Computed values

1. CdPt3S4 (cadmium platinum sulfide) in No. 47: r2SCAN theoretical band gap Eg 0.21 eV